{"formula": "LaAlN2", "sg": "P21/c", "xc": "the study of doping limits (r²SCAN, against HSE06's band edges)", "EF − EV at the p-type doping limit [eV]": 0.72, "n-type dopability limit below the conduction-band minimum (CBM) [eV]": 0.24, "larger of the doping-limit offsets EC − E_lim(n) and E_lim(p) − EV [eV]": 0.72}
{"formula": "LiScNiGe", "sg": "F-43m", "xc": "the study of doping limits (r²SCAN+rVV10, against HSE06's band edges)", "EF − EV at the p-type doping limit [eV]": -0.65, "n-type dopability limit below the conduction-band minimum (CBM) [eV]": 0.72}
{"formula": "OsAsP", "sg": "Pmn21", "xc": "the study of doping limits (r²SCAN, against HSE06's band edges)", "EF − EV at the p-type doping limit [eV]": -0.35, "n-type dopability limit below the conduction-band minimum (CBM) [eV]": -0.27}
{"formula": "CuTiTaO5", "sg": "C2/m", "xc": "the study of doping limits (r²SCAN, against HSE06's band edges)", "EF − EV at the p-type doping limit [eV]": 0.35, "n-type dopability limit below the conduction-band minimum (CBM) [eV]": 1.24}
{"formula": "(NH4)6Tl3Mg8RuF27", "sg": "P1", "xc": "the study of doping limits (r²SCAN, against HSE06's band edges)", "EF − EV at the p-type doping limit [eV]": -1.20, "n-type dopability limit below the conduction-band minimum (CBM) [eV]": 4.18}
{"formula": "Li4TaSb11O32", "sg": "Fmmm", "xc": "the study of doping limits (r²SCAN, against HSE06's band edges)", "EF − EV at the p-type doping limit [eV]": 1.60, "n-type dopability limit below the conduction-band minimum (CBM) [eV]": -1.54}
{"formula": "Mg2OTe", "sg": "P4/nmm", "xc": "the study of doping limits (r²SCAN, against HSE06's band edges)", "EF − EV at the p-type doping limit [eV]": 0.06, "n-type dopability limit below the conduction-band minimum (CBM) [eV]": 0.21}
{"formula": "Mg6CdZnO8", "sg": "Fm-3m", "xc": "the study of doping limits (r²SCAN, against HSE06's band edges)", "EF − EV at the p-type doping limit [eV]": -0.44, "n-type dopability limit below the conduction-band minimum (CBM) [eV]": 1.20}
{"formula": "InS", "sg": "R3m", "xc": "the study of doping limits (r²SCAN+rVV10, against HSE06's band edges)", "EF − EV at the p-type doping limit [eV]": 0.08, "n-type dopability limit below the conduction-band minimum (CBM) [eV]": -0.63}
{"formula": "CsNdS2", "sg": "R-3m", "xc": "the study of doping limits (r²SCAN+rVV10, against HSE06's band edges)", "EF − EV at the p-type doping limit [eV]": 0.03, "n-type dopability limit below the conduction-band minimum (CBM) [eV]": -0.92, "larger of the doping-limit offsets EC − E_lim(n) and E_lim(p) − EV [eV]": 0.03}
{"formula": "changchengite (BiIrS)", "xc": "the study of doping limits (r²SCAN+rVV10, against HSE06's band edges)", "EF − EV at the p-type doping limit [eV]": -0.68, "n-type dopability limit below the conduction-band minimum (CBM) [eV]": -0.09, "larger of the doping-limit offsets EC − E_lim(n) and E_lim(p) − EV [eV]": -0.09}
{"formula": "BaSm2WON4", "sg": "I4/mcm", "xc": "the study of doping limits (r²SCAN, against HSE06's band edges)", "EF − EV at the p-type doping limit [eV]": 1.70, "n-type dopability limit below the conduction-band minimum (CBM) [eV]": -0.62, "minimum of the electron and hole doping limits [eV]": -0.62}
{"formula": "AgZn2GaS4", "sg": "I-42m", "xc": "the study of doping limits (r²SCAN, against HSE06's band edges)", "EF − EV at the p-type doping limit [eV]": 0.62, "n-type dopability limit below the conduction-band minimum (CBM) [eV]": 0.82, "minimum of the electron and hole doping limits [eV]": 0.62}
{"formula": "KCuO", "sg": "Ibca", "xc": "the study of doping limits (r²SCAN, against HSE06's band edges)", "EF − EV at the p-type doping limit [eV]": -0.35, "n-type dopability limit below the conduction-band minimum (CBM) [eV]": 0.74}
{"formula": "RbInO2", "sg": "Pbca", "xc": "the study of doping limits (r²SCAN, against HSE06's band edges)", "EF − EV at the p-type doping limit [eV]": 0.98}
{"formula": "perite (PbBiO2Cl)", "xc": "the study of doping limits (r²SCAN, against HSE06's band edges)", "EF − EV at the p-type doping limit [eV]": 1.18, "n-type dopability limit below the conduction-band minimum (CBM) [eV]": 0.29}
{"formula": "CuMg2InTe4", "sg": "I-4", "xc": "the study of doping limits (r²SCAN+rVV10, against HSE06's band edges)", "EF − EV at the p-type doping limit [eV]": 0.52, "n-type dopability limit below the conduction-band minimum (CBM) [eV]": 0.64, "minimum of the electron and hole doping limits [eV]": 0.52}
{"formula": "As2O5", "sg": "P41212", "xc": "the study of doping limits (r²SCAN, against HSE06's band edges)", "EF − EV at the p-type doping limit [eV]": 1.42, "n-type dopability limit below the conduction-band minimum (CBM) [eV]": -1.18}
{"formula": "tolovkite (IrSbS)", "sg": "P213", "xc": "the study of doping limits (r²SCAN+rVV10, against HSE06's band edges)", "EF − EV at the p-type doping limit [eV]": -0.44, "n-type dopability limit below the conduction-band minimum (CBM) [eV]": -0.30}
{"formula": "Cu3Sc2AlO6", "sg": "P63/mcm", "xc": "the study of doping limits (r²SCAN, against HSE06's band edges)", "EF − EV at the p-type doping limit [eV]": -0.87, "n-type dopability limit below the conduction-band minimum (CBM) [eV]": 2.19}
{"formula": "Ruddlesden–Popper NaLaTiO4", "xc": "the study of doping limits (r²SCAN, against HSE06's band edges)", "EF − EV at the p-type doping limit [eV]": 1.72}
{"formula": "TeSe2", "sg": "C2", "xc": "the study of doping limits (r²SCAN+rVV10, against HSE06's band edges)", "EF − EV at the p-type doping limit [eV]": -0.38}
{"formula": "K6NaCu7Te7", "sg": "P63/m", "xc": "the study of doping limits (r²SCAN+rVV10, against HSE06's band edges)", "EF − EV at the p-type doping limit [eV]": -0.87, "n-type dopability limit below the conduction-band minimum (CBM) [eV]": 1.35}
{"formula": "GaZrTe3", "sg": "R-3", "xc": "the study of doping limits (r²SCAN+rVV10, against HSE06's band edges)", "EF − EV at the p-type doping limit [eV]": -0.11, "n-type dopability limit below the conduction-band minimum (CBM) [eV]": -0.06}